Calculated properties

PBEsol gives As1 Bi1 La1 Pd1 Rh1 (space group #129) a formation energy of -0.84 eV per atom.